r²SCAN with HSE06's shift run on a-Ge₀.₂₂As₀.₂₆Te₀.₅₂ (remark: a learned potential made the glass) finished: refractive index at 1550 nm = 4.224
r²SCAN with HSE06's shift run on a-Ge₀.₃₁Te₀.₀₉Se₀.₆ (remark: a learned potential made the glass) finished: refractive index at 1550 nm = 2.618
r²SCAN with HSE06's shift run on a-Ge₀.₄₆As₀.₁₆Se₀.₃₈ (remark: a learned potential made the glass) finished: refractive index at 1550 nm = 3.897
r²SCAN with HSE06's shift run on a-Ge₀.₃₂As₀.₂₇Te₀.₂₇Se₀.₁₄ (remark: a learned potential made the glass) finished: refractive index at 1550 nm = 3.900
r²SCAN with HSE06's shift run on a-Ga₀.₁₅Sb₀.₁Te₀.₆₇Se₀.₀₈ (remark: a learned potential made the glass) finished: refractive index at 1550 nm = 4.338
r²SCAN with HSE06's shift run on amorphous Ge18S58Se24 (remark: a learned potential made the glass) finished: refractive index at 1550 nm = 2.225
r²SCAN with HSE06's shift run on amorphous Ge44Se33S23 (remark: a learned potential made the glass) finished: refractive index at 1550 nm = 2.896
r²SCAN with HSE06's shift run on a-Ge₀.₄₁Sb₀.₁₉Te₀.₂₇Se₀.₁₃ (remark: a learned potential made the glass) finished: refractive index at 1550 nm = 4.716
r²SCAN with HSE06's shift run on a-Si₀.₃₇Sb₀.₂Te₀.₄₃ (remark: a learned potential made the glass) finished: refractive index at 1550 nm = 3.866
r²SCAN with HSE06's shift run on a-Ge₀.₁Sb₀.₃₆Te₀.₅₄ (remark: a learned potential made the glass) finished: refractive index at 1550 nm = 5.001
r²SCAN with HSE06's shift run on a-Ge₀.₃Sb₀.₂₅Te₀.₄₅ (remark: a learned potential made the glass) finished: refractive index at 1550 nm = 5.096
r²SCAN with HSE06's shift run on a-As₀.₄₇S₀.₅₃ (remark: a learned potential made the glass) finished: refractive index at 1550 nm = 2.625
r²SCAN with HSE06's shift run on a-Si₀.₃₂Te₀.₆₈ (remark: a learned potential made the glass) finished: refractive index at 1550 nm = 2.977
r²SCAN with HSE06's shift run on amorphous As25Te38Se37 (remark: a learned potential made the glass) finished: refractive index at 1550 nm = 3.599
r²SCAN with HSE06's shift run on a-Ge₀.₃₁As₀.₃₅Se₀.₃₄ (remark: a learned potential made the glass) finished: refractive index at 1550 nm = 3.704
r²SCAN with HSE06's shift run on a-Sb₀.₄₉Te₀.₂₄Se₀.₂₇ (remark: a learned potential made the glass) finished: refractive index at 1550 nm = 4.637
r²SCAN with HSE06's shift run on a-As₀.₄Sb₀.₂₃Se₀.₃₇ (remark: a learned potential made the glass) finished: refractive index at 1550 nm = 3.737
r²SCAN with HSE06's shift run on a-Ge₀.₅Te₀.₁₅S₀.₃₅ (remark: a learned potential made the glass) finished: refractive index at 1550 nm = 3.639
r²SCAN with HSE06's shift run on a-In₀.₁₅Ge₀.₂₁Te₀.₆₄ (remark: a learned potential made the glass) finished: refractive index at 1550 nm = 4.383
r²SCAN with HSE06's shift run on amorphous Sb30As10Te42Se18 (remark: a learned potential made the glass) finished: refractive index at 1550 nm = 4.587
r²SCAN with HSE06's shift run on a-Ge₀.₀₅Sb₀.₃₈Se₀.₅₇ (remark: a learned potential made the glass) finished: refractive index at 1550 nm = 3.370
r²SCAN with HSE06's shift run on amorphous Sb32As13Te55 (remark: a learned potential made the glass) finished: refractive index at 1550 nm = 4.961
r²SCAN with HSE06's shift run on a-Ge₀.₄Te₀.₂₁Se₀.₃₉ (remark: a learned potential made the glass) finished: refractive index at 1550 nm = 3.315
r²SCAN with HSE06's shift run on a-Ge₀.₄₉Se₀.₁₁S₀.₄ (remark: a learned potential made the glass) finished: refractive index at 1550 nm = 3.391
r²SCAN with HSE06's shift run on a-Ge₀.₁₅As₀.₀₇Se₀.₇₈ (remark: a learned potential made the glass) finished: refractive index at 1550 nm = 2.522
r²SCAN with HSE06's shift run on a-Sb₀.₃Te₀.₄₇Se₀.₂₃ (remark: a learned potential made the glass) finished: refractive index at 1550 nm = 4.572
r²SCAN with HSE06's shift run on amorphous As22In17S61 (remark: a learned potential made the glass) finished: refractive index at 1550 nm = 2.506
r²SCAN with HSE06's shift run on a-Ge₀.₀₈As₀.₃₉Sb₀.₁₆Te₀.₃₇ (remark: a learned potential made the glass) finished: refractive index at 1550 nm = 4.650
r²SCAN with HSE06's shift run on a-In₀.₁₉As₀.₂₇Se₀.₅₄ (remark: a learned potential made the glass) finished: refractive index at 1550 nm = 2.930
r²SCAN with HSE06's shift run on a-As₀.₃₂Te₀.₁Se₀.₅₈ (remark: a learned potential made the glass) finished: refractive index at 1550 nm = 3.136
r²SCAN with HSE06's shift run on a-Ag₀.₂As₀.₃₃Se₀.₄₇ (remark: a learned potential made the glass) finished: refractive index at 1550 nm = 3.717
r²SCAN with HSE06's shift run on amorphous Ge35Te65 (remark: a learned potential made the glass) finished: refractive index at 1550 nm = 4.649